Within r2SCAN, SrW2O7 [P21/c] is found to have a density of 6.45 g/cm³, an energy above competing phases of 66 meV/atom and a cohesive energy of 6.35 eV/atom.